First-principles data

Task: estimate the transition-state theory on rev-vdW-DF2//r2SCAN+rVV10 result for the reaction O-Ta(NMe2)4* + H2O2 → O-Ta(NMe2)3(OOH)* + HNMe2 (co-reactant's ligand exchange; following O-H* + Ta(NMe2)5 → O-Ta(NMe2)4* + HNMe2; the grafted Ta is bonded to one O of the surface) on (101)-oriented alpha-cristobalite SiO2 with a silanol number of 4.9 OH/nm2 (all single silanols) (lateral cell size 1.63 nm²) (remark: r2SCAN+rVV10 missed its lab check on barriers; a lower path may exist).
Answer: log10 of the rate of crossing the barrier in s⁻¹ (from the gas at 1 Torr, per free site, 300 °C) 4.6, log10 of the rate of crossing the barrier in s⁻¹ (from the gas at 1 Torr, per free site, 400 °C) 4.1, log10 of the rate constant of crossing the barrier in s⁻¹ (from the adsorbed state, 100 °C) 9.1, log10 of the rate constant of crossing the barrier in s⁻¹ (from the adsorbed state, 200 °C) 9.9, log10 of the rate constant of crossing the barrier in s⁻¹ (from the adsorbed state, 300 °C) 10.4 and log10 of the rate constant of crossing the barrier in s⁻¹ (from the adsorbed state, 400 °C) 10.7